Simulation summary

Task: estimate the r2SCAN+rVV10 result for the band of the skeletal bend at C bonded to three C and Hf (mixed with the skeletal bend at CH bonded to two C and Hf; the higher in wavenumber of 2 such; 3 modes per cell) at the reacting site after the step N-H* + Hf(MeCp)2Me(OMe) → N-Hf(MeCp)2(OMe)* + CH4 on β-Si₃N₄(0001) with NH₂ and NH coverages of 6.0 and 6.0 nm⁻² (1.5 nm² cell) (remark: not checked against measurements; the product may have lower forms).
Answer: IR intensity per cell with the field normal to the surface 3.0 km/mol

Task: estimate the transition-state theory with Eckart tunneling on ωB97M-V//ωB97X-D3(BJ) (ωB97X-V for some structures) result for the gas-phase ligand-exchange reaction Mo(CH₃)F₅ + Al(CH₃)₃ → Mo(CH₃)₂F₄ + Al(CH₃)₂F (remark: not checked against measurements; overstated, as the saddle lies below the reactants).
Answer: log10 of the per-collision reaction probability at 100 °C in the high-pressure limit -1.5, log10 of the per-collision reaction probability at 200 °C in the high-pressure limit -2.4, log10 of the per-collision reaction probability at 300 °C in the high-pressure limit -3.0 and log10 of the per-collision reaction probability at 400 °C in the high-pressure limit -3.4

Task: estimate the LAK ΔSCF on r2SCAN geometries result for an In atom (with a share of the trapped electrons; neighbours O at 2.09, 2.22, 2.26, 2.45 and 2.47 Å; nearest metal Zn at 2.65 Å; 5.4 Å from the defect) at an O vacancy holding one H (charge -1; as H on metal; the missing O was bonded to 1 Ga and 3 Zn; nearest metals Ga at 1.8 Å, Zn at 1.9 Å, Zn at 2.5 Å, Zn at 2.9 Å and Zn at 3.3 Å) in amorphous In-Ga-Zn oxide (In:Ga:Zn = 2:1:3) (remark: not checked against measurements; a learned potential made the glass; it may ionize in a larger cell; metals trap two of the electrons, and in HSE06 such forms are almost never as stable as charge +1; without the cell's charged background, about 0.2 eV higher per unit of positive charge).
Answer: XPS chemical shift ΔE_b of the In 3d level relative to its mean in the defect-free film -1.15 eV

Q: What does HSE give for the Si_Al–Mg_Al center in α-aluminium oxide (charge +1, spin 1/2, about C1 symmetry, nucleus: Mg with 6 O at 1.93 to 2.33 Å, part of the defect, 2.33 Å from the atom with the most spin) (remark: the isotropic part lacks core polarization)?
A: The isotropic part of the ²⁵Mg hyperfine tensor is 2.36 MHz and the ²⁵Mg axial hyperfine parameter b (A∥ = a + 2b) is -0.41 MHz.

Q: What does HSE06 ΔSCF on r2SCAN geometries give for a Ga atom (neighbours O at 1.88, 1.89, 1.90, 2.04 and 2.09 Å; nearest metal In at 3.13 Å; 2.39 Å from the defect) at interstitial H (charge +1; as a hydroxyl; nearest metals Zn at 2.3 Å, Ga at 2.4 Å, In at 2.6 Å, Ga at 3.0 Å and In at 3.0 Å) in a-In–Ga–Zn–O with cation ratio In:Ga:Zn = 3:2:1 (remark: not checked against measurements; a learned potential made the glass; without the cell's charged background, about 0.2 eV higher per unit of positive charge)?
A: The XPS chemical shift ΔE_b of the Ga 2p level relative to its mean in the defect-free film is 0.22 eV.

Q: What does r²SCAN give for Li on Ga's site next to Sn on Ga's site in beta-Ga2O3 (C2/m) (charge -1, on the Ga site with 6 O at 1.94 to 2.07 Å)?
A: The Bader charge of one O atom 1.3 Å from the defect center is -1.29 e, the Bader charge of one O atom 1.6 Å from the defect center is -1.30 e, the Bader charge of one O atom 2.4 Å from the defect center is -1.29 e, the O Bader charge (mean of 2 atoms, 2.6 Å from defect centre) is -1.31 e, the Bader charge of one O atom 2.7 Å from the defect center is -1.32 e and the Bader charge of one Ga atom 2.8 Å from the defect center is 2.00 e.

Task: estimate the RPBE ΔSCF on r2SCAN+rVV10 geometries result for a C atom (bonded to H, 2 C and Co, and to Ni of the surface) of intact adsorbed CoCp2 on bare NiSi(010), in the setting Pnma, whose b is the shortest axis (coverage 0.89 per nm²) (remark: not checked against measurements; the thin slab distorts; the surface is metastable, as it has a lower form; partly dissociated, with a bond stretched by over 18%; a bond of the surface opens).
Answer: C 1s BE shift from C with 4 bonded H neighbors in CH₄ vapor (WF of the adsorbate-free surface added) -1.69 eV

Q: What does DD-PBE0 on HSE06 geometries give for the Zr_Al–Ga_Al center in aluminum nitride (charge 0, spin 1/2, about Cs symmetry, nucleus: Al with 4 N at 1.87 to 1.93 Å, 2.93 Å from the atom with the most spin, mean of 2 alike)?
A: The ²⁷Al nuclear quadrupole coupling constant (NQCC) is -4.16 MHz and the site spin magnetisation (Voronoi-cell integration) is 0.022 electrons.

Q: What does HSE give for O interstitial near the a-Al₂O₃/β-Ga₂O₃(2̄01) interface (3.1 Å into the amorphous Al2O3 from interface 1, bonded to 2 Al + 1 O at charge +2, bonded to 3 Al at charge -2) (remark: one site in one model)?
A: The net spin magnetic moment in charge state -2 is 0.00 μB, the shortest bond distance from the O atom, to a neighbouring Al, charge state -2 is 1.842 Å and the Q(O) from IAO analysis, charge state -2 is -0.90 e.

Q: What does HSE give for the V_N–C_B center in cubic boron nitride (F4̄3m, #216) (charge +1, spin 1/2, about C3v symmetry, nucleus: N with 4 B at 1.52 to 1.57 Å, 4.09 Å from the atom with the most spin, mean of 3 alike)?
A: The ¹⁴N Fermi contact hyperfine constant is 3.55 MHz, the axial part b of the ¹⁴N hyperfine interaction (A∥ = a_iso + 2b) is 0.93 MHz, the ¹⁴N quadrupole coupling constant e²qQ/h is 0.26 MHz, the η is 0.65, the site spin magnetisation (Voronoi-cell integration) is 0.015 electrons and the local s-channel spin population (PAW-sphere projection) is 0.001 electrons.

Q: What does r²SCAN give for the bound vacancy–phosphorus pair in cubic platinum (Fm3̄m, #225) (P next to 8 Pt, including the vacancy's formation, P taken from PH3 with release of H2) (remark: not checked against measurements; run without spin, though r2SCAN would give the crystal moments)?
A: The solution energy without ZPE correction is 0.03 eV and the heat of solution with zero-point correction is -0.18 eV.

Q: What does RPBE//rev-vdW-DF2 give for the reaction Rh(EtCp)(CO)2* → Rh(CO)2* + (EtCp)* on Rh(111) precovered with 5.7 NH per nm² (1.57 nm² cell) (remark: DFT didn't follow the whole path)?
A: The activation energy from the adsorbed reactant is 1.97 eV, the E_TS − E(gas-phase reactant) is 1.82 eV and the transition-state energy relative to that on the clean surface, both referenced to the gas phase is 2.29 eV.

Task: estimate the HSE06-D3(BJ)//r2SCAN+rVV10 with a ωB97M-V cluster correction result for the etch step (*Ge)GeH3 → *GeH + GeH2(g) (GeH2 leaving; once the site has reacted with 2 H2) on H-terminated Si₀.₅Ge₀.₅(100)-(2×1) with one H per dimer atom (1.22 nm² cell) (remark: r2SCAN+rVV10 missed its lab check on barriers; a lower path may exist; one random arrangement of the alloy; the products lie above the transition state; the saddle covers only part of the step).
Answer: activation energy E_a 1.57 eV and overall energy barrier (largest increase from any state to a subsequent one, including desorption) 2.03 eV

Q: What does r2SCAN+rVV10 give for polar orthorhombic (Pca21) ZrO2 with Ca on 6.25% of the cation sites and W on 6.25% of the cation sites (stress-free, one quasi-random Zr28Ca2W2O64 cell, uniform polarization reversal with oxygen crossing the cation planes, through Pbcm)?
A: The mean distance moved by the anions relative to the cations is 0.709 Å and the average effective charge carried by an anion during switching is -2.01 e.

Q: What does DFT-LDA give for 2D NbOI₂ (monolayer, NbOI₂ prototype) (at +4% biaxial strain, relaxed from a polar start) (remark: the same calculation in r2SCAN+rVV10 missed its lab check)?
A: The metal off-centring along the M–O chain axis is 0.186 Å.

Task: estimate the PBE0-D3(BJ)//ωB97X-D3(BJ) result for the gas-phase reaction Mo(cyclo[CH2CHCHCHCHCHCH])(CO)2 + Si(OH)2(OSiH3)2 → MoH(cyclo[CH2CHCHCHCHCHCH])(OSi(OH)(OSiH3)2)(CO)2 (second reactant: a molecular model of a geminal silanol; surface modeled: silica) (remark: not checked against measurements).
Answer: ΔH‡(298 K) relative to separated reactants on the singlet surface -17.5 kJ mol⁻¹